crystal, space group, case, method, remark, computed VBM–CBM gap [eV], experiment
TiIrFeGe, "I-4m2, #119", -, PBEsol+DMFT, -, 0.00, -
GeO2, "P1, #1", -, GLLB-SC, -, 6.82, "GeO2 (rutile, P42/mnm): band gap = 4.6 eV"
ZnHg4Se4Te, "I-4m2, #119", -, DFT-LDA, -, 0.00, -
CuCrO2, "Cmcm, #63", uniaxial strain ∥ [100]: +3%, B3PW91, -, 3.49, unstrained CuCrO2 (R-3m): band gap = 3.2 eV
MgRh3B, "Pm-3m, #221", -, vdW-DF3-opt1, -, 0.00, -
ScNb2Mn3, "P4/mmm, #123", under an applied pressure of 8 GPa, r2SCAN-L, -, 0.00, -
SnSiGe2, Fmm2, +3% biaxial strain in the (010) plane, DFT (PBEsol), -, 0.00, -
CaAg2AlS4, "I-42m, #121", -, HSE06 hybrid DFT, -, 0.00, -
Sr2CdAgIn2, "Cm, #8", -, HSE06 hybrid DFT, -, 0.00, -
Pt2CoAl3, P4/mmm, -, HSE06 hybrid DFT, -, 0.00, -
TaMoSi, "P-62m, #189", -, AM05, -, 0.00, -
ZrTa2Mo, "P4/mmm, #123", -, HSE06 hybrid DFT, -, 0.00, -
KNa2AsO4, "I-42m, #121", -, DFT-LDA, -, 3.69, -
Co3PtNi2, "P3m1, #156", -, HSEsol, -, 0.00, -
MgPt2Sn, "I4/mmm, #139", -, vdW-DF3-opt1, -, 0.00, -
NiAu2CuSn2, "Immm, #71", -, DFT (PBEsol), -, 0.00, -
In5Al2AsSb6, R3m, -, HSE06 hybrid DFT, -, 0.19, -
IrBiS, Pca21, -, mTASK, -, 1.01, -
TiAl3-type Pd3In, -, under an applied pressure of 7.5 GPa, HSE06 hybrid DFT, -, 0.00, -
Zr3CoZn2, "P4/mmm, #123", -, HSEsol, not the ground state; doubtful, 0.00, -
W3MoS5Se3, "P3m1, #156", "uniaxial strain ∥ [11-20]: +1.6%, transverse dimensions constant", B3LYP, -, 1.32, -
GaSc4InN6, "P3m1, #156", -, DD-r2SCANH, -, 1.54, -
NbHfCN, "I-4m2, #119", -, r2SCAN+SOC, -, 0.00, -
LuScAu2O6, "P2/m, #10", using the ScGaAu2O6 cell parameters, r2SCAN+rVV10, -, 0.65, -
In4NAs3, "Pmm2, #25", -, r2SCAN meta-GGA, -, 0.00, -
Si4C3Ge, "I-42m, #121", uniaxial strain ∥ [110]: -0.5%, DFT (PBEsol), -, 0.00, -
SrMgZn2H7F, Amm2, -, HSE06 hybrid DFT, -, 1.58, -
Na2CaHfTe4, "P2/m, #10", "-2.4% (001) biaxial strain, out-of-plane dimension fixed", WC, doubtful: the gap is so narrow that the bands may be crossed or inverted, 0.04, -
Nb6NiPt, Pm-3, -, HSE06 hybrid DFT, -, 0.00, -
In2AlAsSb2, "P3m1, #156", -, r2SCAN meta-GGA, -, 0.00, -
Sc2GeS, "P6_3/mmc, #194", -, WC, -, 0.00, -
Nb6RuAlC4, "P-6m2, #187", -, r2SCAN meta-GGA, -, 0.00, -